formula & system & method & remark & result \\
\hline
reactant complex of the gas-phase oxidative addition MoCp(CO)(NO) + HBr → MoHCpBr(CO)(NO) & singlet & ωB97X-D3(BJ) & - & Br–H distance (bond broken in the reaction) 1.43 angstrom; Br-H Mayer bond order (bond broken by the reaction) 0.93; Mo-Br internuclear distance for the bond formed in going from reactants to products 2.61 angstrom; Mo-Br Mayer bond order (bond formed by the reaction) 0.47; Mo-H internuclear distance for the bond formed in going from reactants to products 3.34 angstrom; Mo-H Mayer bond order (bond formed by the reaction) 0.00 \\
gas-phase oxidative addition of HBr to Co(CO)$_{3}$ to form CoHBr(CO)$_{3}$ & - & ωB97X-D3(BJ) & the path may end in a higher isomer of the product & r_Br–H (broken bond, product geometry) 3.79 angstrom; Br–H Mayer bond order in the product (broken bond) 0.03; length of the newly formed Co–Br bond in the product 2.35 angstrom; Mayer bond index for the Co-Br bond formed in the product 0.87; length of the newly formed Co–H bond in the product 1.48 angstrom; Mayer bond index for the Co-H bond formed in the product 0.80 \\